compound  symmetry  case  functional  remark  isotropic ⁶⁹Ga hyperfine coupling a [MHz]  axial ⁶⁹Ga hyperfine coupling b (A∥ = a + 2b) [MHz]
beta-Ga2O3  C2/m  N on O's site next to interstitial Li, charge +1, spin 1/2, on the O site with 3 Ga at a mean 1.87 Å, about C1 symmetry, nucleus: Ga with 5 O at 1.94 to 2.13 Å and 1 N at 1.95 Å, 1.95 Å from the atom with the most spin  PBEsol on HSE06 geometries  the isotropic part lacks core polarization  -109  1.80
wurtzite GaN  P63mc  K on Ga's site, charge +1, spin 3/2, about Cs symmetry, nucleus: Ga with 4 N at 1.95 Å, 2.79 Å from the atom with the most spin  HSE06  a state with opposed spins is lower; the ground state is unsure; the isotropic part lacks core polarization  -3.46  0.12